Calculated properties

compound & symmetry & theory & formation energy [eV/atom] \\
\hline
Ba$_{3}$Cu$_{2}$ScInO$_{5}$Te$_{2}$ & Cmmm & hybrid DFT (HSE06) & -2.10 \\